When the neutral point defect V_Sb (site 2 of 4) in In4GaAsSb4 [R3m, #160] (30-site supercell, all Δμ = 0 relative to the elemental phases) is calculated with DFT (LDA) (remark: doubtful: it includes the strain energy of another functional's geometry), the formation energy is 2.54 eV. When Rb2NaHgF6 [I4/m] is calculated with DFT (r2SCAN), the lattice constant a is 6.126 Å, the lattice constant c is 9.003 Å, the density is 4.998 g/cm³, the mean distance to the nearest neighbour is 2.326 Å and the shortest distance between two atoms is 2.121 Å. We ran LAK on the neutral point defect La_Tl (site 1 of 2) in LaYTl2S4 [P2/m, #10] (32-site supercell, all Δμ = 0 relative to the elemental phases) (remark: doubtful: it includes the strain energy of another functional's geometry) and found that its formation energy is -0.86 eV. When Br substituting for Te in Y10In3Te3 [P-62m] (1 in 6) is calculated with r2SCAN+rVV10, the substitution energy is 1.02 eV. When the (001) K2Pd3Te4 surface [Fmmm, #69] (6.7 Å slab) is calculated with DFT (PBEsol), the ionization energy is 3.49 eV. We ran DFT (PBEsol) on O substituting for N (site 3 of 6) in Ta3Nb4CN6 [I4mm] (8.33% O) and found that its density of states within about 0.4 eV of the Fermi level is 0.396 states/eV per atom. When the point defect La_Sr in Sr2RhPt3Si4 [P-4m2, #115] (1 out of 8) is calculated with HSE12, the density of states within about 0.4 eV of the Fermi level is 0.319 states/eV per atom. We ran MVS on LaRuNAs [P4/nmm, #129] and found that its density of states within about 0.2 eV of the Fermi level is 0.366 states/eV per atom. When the (010) Ca2PtAu surface [Amm2, #38] (3.9 Å slab) is calculated with DFT (PBEsol), the work function is 2.55 eV. When the neutral point defect La_Pt (next to 1 Ir and 6 La) in La6IrCoPt2 [R3, #146] (30-site supercell, all Δμ = 0 relative to the elemental phases) is calculated with SevenNet-l3i5 (machine-learned potential), the formation energy is 3.28 eV. When RhCo8 [I4/mmm, #139] is calculated with v2-sregTM, the density of states within about 0.4 eV of the Fermi level is 0.991 states/eV per atom, the spin polarisation near the Fermi level is -62.04 % and the largest spin moment on one atom is 1.785 μB. We ran r2SCAN+rVV10 on the neutral point defect V_Al in Sc2Cu3Al [P63/mmc, #194] (supercell of 36 atoms) (remark: doubtful: the average over energy may be far from the value at the Fermi level itself, and can even change the other way) and found that its density of states within about 0.4 eV of the Fermi level is 0.694 states/eV per atom.